DFT results

r2SCAN+rVV10 run on unsupported ZnO(110) film (NaCl structure, Fm-3m, 10 cation layers), 2×2 cell, with 5 H2O taken up on each face per 51 Å² cell (remark: not checked against measurements) finished: ECoN in cation layer 1 from the surface (mean of both sides) = 5.1, ECoN in cation layer 2 from the surface (mean of both sides) = 5.9, ECoN in cation layer 3 from the surface (mean of both sides) = 6.0, ECoN in cation layer 4 from the surface (mean of both sides) = 6.0, ECoN in cation layer 5 from the surface (mean of both sides) = 6.0
r2SCAN+rVV10 run on 5-cation-layer unsupported (011) slab of polar Pmn2_1 HfO2, indexed on a 3.4 × 5.1 × 3.8 Å cell, with 2 × (O replaced by 2 F) on each face per 43 Å² cell, faces named by its polarization as cut (remark: not checked against measurements; the film left that phase as it relaxed, and what it became depends on the search) finished: effective coordination number CN_eff for cation plane 1, starting from the surface with positive polarization charge = 6.5, effective coordination number CN_eff for cation plane 2, starting from the surface with positive polarization charge = 6.7, effective coordination number CN_eff for cation plane 3, starting from the surface with positive polarization charge = 6.7, effective coordination number CN_eff for cation plane 4, starting from the surface with positive polarization charge = 6.7, effective coordination number CN_eff for cation plane 5, starting from the surface with positive polarization charge = 6.5